r2SCAN meta-GGA gives S on N's site next to Sc on Al's site in wurtzite AlN (P63mc) (charge +1) (remark: such values missed their lab check, which had only other elements) an Al 2p ΔBE (initial state, defective minus perfect crystal, 3-atom average at 2.8 Å from the defect center) of 0.71 eV, an Al 2p ΔBE (initial state, defective minus perfect crystal, 3-atom average at 3.7 Å from the defect center) of 0.46 eV, an Al 2p XPS binding energy shift from the pristine host (initial-state approximation, one atom 4.3 Å away from the defect center) of 0.66 eV and an Al 2p XPS binding energy shift from the pristine host (initial-state approximation, one atom 5.6 Å away from the defect center) of 0.74 eV.